Crystal, Space group, Method, Result
IrFeSrO₆, "P312, No. 149", r2SCAN+U, largest local spin moment inside an integration sphere 3.41 Bohr magnetons
Sn₃InPd₄Ba₂, "P-4m2, No. 115", r²SCAN, width of the hyperbolic region 0.00 eV; average interband dielectric loss factor ε″ over the 800–2500 nm band 36
Ti4NiZn3, P4/mmm, r²SCAN, bulk modulus K 125 GPa
ULiRb₂Cl₆, "Fm-3m, No. 225", r2SCAN+U, frequency of the uppermost Cl NQR line 2.72 MHz
Cu₁₁Ba₆F₃₄, "P-1, No. 2", r2SCAN+U, average atomic basin volume of barium from Bader analysis 23.1 Å3; average atomic basin volume of copper from Bader analysis 8.9 Å3; average atomic basin volume of fluorine from Bader analysis 13.3 Å3
Sn₂Au₇Ge₂, "C2/m, No. 12", r²SCAN, unscreened intraband plasma energy 5.09 eV; smallest principal Drude plasma energy ħω_p 3.99 eV; energy of the lowest-lying plasmon 11.42 eV; localised surface plasmon Q factor (−ε_1/ε_2) for 633 nm light 0.87; fraction of incident sunlight absorbed by an opaque specimen 25 %; light transmittance τ_v of a 10 nm layer 19 %
Cr₂LaC₂, "I4/mmm, No. 139", r²SCAN, average atomic basin volume of lanthanum from Bader analysis 20.3 Å3; average atomic basin volume of chromium from Bader analysis 9.4 Å3; average atomic basin volume of carbon from Bader analysis 13.5 Å3
LaOsSi, P4/nmm, r²SCAN, unscreened intraband plasma energy 3.49 eV; smallest principal Drude plasma energy ħω_p 3.33 eV; energy of the lowest-lying plasmon 7.68 eV; fraction of incident sunlight absorbed by an opaque specimen 54 %; light transmittance τ_v of a 10 nm layer 31 %; width of the hyperbolic region 0.00 eV
CaP₃O₉, "C222₁, No. 20", r²SCAN, shortest P–O bond length 1.48 Å; shortest Ca–O bond length 2.40 Å
V₂AlLaO₈, "P-3m1, No. 164", r²SCAN, energy above the convex hull 39 meV per atom; E_coh 6.33 eV per atom; density 4.03 g cm⁻³
Ag₂YSbS₄, "P2/m, No. 10", r²SCAN, modulus of rigidity (G) 18.9 GPa; E-modulus 51.9 GPa; negative ratio of transverse to axial strain 0.37; density 5.39 g cm⁻³; inverse volume compressibility 66.3 GPa; elastic anisotropy index Aᵁ 2.1
ZnPt₆V, "P4/mmm, No. 123", r²SCAN, "normalized volume derivative of the magnetic moment, (V/M)(dM/dV) 2.17; inverse volume compressibility 246 GPa"
ordered KCaAs₀.₅P₀.₅, "P4mm, No. 99", r2SCAN+rVV10, per-atom electron population of the occupied P(3p) states 4.9; occupied P 3p band centre relative to the VBM -0.54 eV
ZrMnSr₂O₆, "Fm-3m, No. 225", r2SCAN+U, zirconium electric field gradient (EFG) asymmetry parameter 0.00; Zr NQCC (absolute value) 0.028 MHz; frequency of the uppermost Zr NQR line 0.008 MHz; O-site V_zz 5.47 ×10²¹ V/m²; oxygen electric field gradient (EFG) asymmetry parameter 0.01; O NQCC (absolute value) 3.39 MHz
Be₂BaN₂, "I4/mcm, No. 140", r²SCAN, energy separation between the two highest valence bands 0.04 eV
C₁₁H₁₅ClN₄, "P2₁, No. 4", r2SCAN+rVV10, bulk modulus K 13 GPa